{"formula": "amorphous SiO2 with 4.1 OH per nm²", "case": "reaction C4H12NOSi* + H* → C4H13NOSi at a full inhibitor layer of bis(dimethylamino)dimethylsilane (bound by SiMe2(NMe2)2 + H* → SiC4H12N* + C2H7N; 2.1 per nm²), 1.45 nm² cell", "xc": "transition-state theory on optB88-vdW//r2SCAN+rVV10", "remark": "r2SCAN+rVV10 missed its lab check on layers' densities and losses; one patch of a glass that a learned potential made; the adsorbed product is no minimum; the slab has a lower form", "Arrhenius activation energy for desorption of the gaseous product at 250 °C [eV]": 0.71, "log10 k in s⁻¹ for the product desorption step at 250 °C": 11.0}